Bi1 O3 Sc1(100) slab (#14), 13.0 Å film
functional: r2SCAN
EA: 2.64 eV

Cs1 F3 Na2(010) slab (#71), 11.4 Å film
functional: HSE12s
EA: 0.81 eV